DFT results

crystal, space group, system, method, remark, ω_max(Γ) [1/cm]
Ba₂As, "I4/mmm, #139", +3% equibiaxial strain in (100), PBEsol, without LO-TO splitting, 124
LiBa2AgAs2, P-6m2, -, PET-OMAD-S+D3(BJ) (machine-learned potential), without LO-TO splitting, 361
Ni₄InGe₃, "Im3̄m, #229", lattice fixed to that of Ni₄AlGe₃, r2SCAN, without LO-TO splitting, 289
Al5PSb4, R3m, -, PBEsol, without LO-TO splitting, 415
In5Ga2P5As2, R3m, +1.5% biaxial strain in the (0001) plane, HSE06, without LO-TO splitting, 367
NbVAg₈, "Cmmm, #65", -, PET-OMat-S (machine-learned potential), without LO-TO splitting, 190
TiNi₂Sn, "Fm3̄m, #225", -, MACE-MPA-0 (machine-learned potential), without LO-TO splitting, 202
K₃F₂Cl, "P3̄m1, #164", -, WC, without LO-TO splitting, 262
Cd₂ZnTe₃, "P3m1, #156", -0.5% equibiaxial strain in (0001), HSE06, without LO-TO splitting, 179
InGaAsSb, "P2₁/m, #11", lattice fixed to that of InGaPSb, PET-MAD-S 1.6 (machine-learned potential), without LO-TO splitting, 222
Mg2CdSc6In3, C2/m, "+2.4% biaxial strain in the (100) plane, other dimensions held", PBEsol, without LO-TO splitting, 274
L12 Cu₃Al, "Pm3̄m, #221", -, PET-OMAD-S (machine-learned potential), without LO-TO splitting, 289